We ran r²SCAN+U on triclinic Ca10AlTi8NbSi10O50 (P-1, #2) and found that its net magnetization is 0.00 μ_B/atom.

When bcc Fe (Im-3m) is calculated with r2SCAN meta-GGA, the shear modulus G is 66 GPa and the elastic modulus (E) is 177 GPa. As measured, Fe (Im-3m) has a shear modulus of 82 GPa (α, 293 K) and a Young's modulus of 211 GPa (ferrite (bcc), 293 K, dynamic technique).

We ran r2SCAN meta-GGA on ottemannite (Sn2S3) (Pnma, #62) and found that its net magnetization is 0.00 μ_B/atom.

When rhombohedral Sb14Te13S8 (R-3, #148) is calculated with r²SCAN+rVV10, the shear modulus G is 16 GPa and the elastic modulus (E) is 39 GPa.

We ran r2SCAN meta-GGA on orthorhombic ScMnOs (Cmcm, #63) and found that its atomic volume is 16.2 Å³/atom.

When Sr2CuAl7 (I4/mmm) is calculated with r2SCAN meta-GGA, the atomic volume is 21.1 Å³/atom.

We ran r2SCAN meta-GGA on spinel MgSc2Se4 (Fd-3m) and found that its electronic part of the relative permittivity at the r²SCAN level is 6.60.

We ran r2SCAN meta-GGA on an orthorhombic K2CdO2(211) slab (Pbcn, #60) and found that its surface energy γ is 0.45 J/m².

We ran G0W0 with the Wannier-Mott model (from r²SCAN) on orthorhombic PbIn2O5 (Cmcm, #63) (remark: estimated for the indirect exciton, with the direct one at 1.80 eV, and with the binding by the Wannier-Mott model) and found that its calculated optical bandgap at the G0W0/BSE level is 1.62 eV.

We ran the study of doping limits (r²SCAN+rVV10, against HSE06's band edges) on rhombohedral YInSe2 (R-3m, #166) and found that its E_CBM − E_pin for n-type doping is 1.07 eV and its p-type dopability limit above the valence band edge is -0.46 eV.

When Sn on Zn's site in Mg2CdZnSe4 (I-42m) is calculated with the study of a defect in HSE06 (with r²SCAN+rVV10's lattice and size correction), the depth of the defect donor level from the conduction band edge (HSE06 hybrid functional) is 1.02 eV and the deepest defect level from the nearest band edge (HSE06) is 1.35 eV.

When triclinic Ba4Sn11OsO16 (P1, #1) is calculated with HSEsol, the atomic volume is 18.5 Å³/atom.